[LAK on r2SCAN geometries] low-density amorphous InGaZnO4 (5.53 g/cm³), O atom (bonded to 1 In, 1 Ga and 1 Zn at 1.83 to 2.06 Å), quenched sample no. 7, free of defects (remark: such values missed their lab check; a learned potential made the glass): C_Q(¹⁷O) = 4.22 MHz